First-principles data

[r2SCAN] tetragonal Sc2Rh5ZnSi2 in P4/mbm: states at the Fermi level = 0.18 per eV per atom
[r2SCAN] NbCrB3 in Cmcm: states at the Fermi level = 0.36 per eV per atom
[r2SCAN] monoclinic Nb4W2Ge3C3 in C2/c: states at the Fermi level = 0.46 per eV per atom
[r2SCAN] rhombohedral SnVS2 in R-3m: states at the Fermi level = 0.49 per eV per atom
[r2SCAN] tetragonal NbV3Mo2 in P4/mmm: states at the Fermi level = 1.10 per eV per atom
[r2SCAN] tetragonal Zr2TiAuO in P4/mmm: states at the Fermi level = 0.48 per eV per atom
[r2SCAN+rVV10] triclinic C20H20F6O4PS12 in P-1: states at the Fermi level = 0.088 per eV per atom
[r2SCAN] HfPtCu in I4mm: states at the Fermi level = 0.33 per eV per atom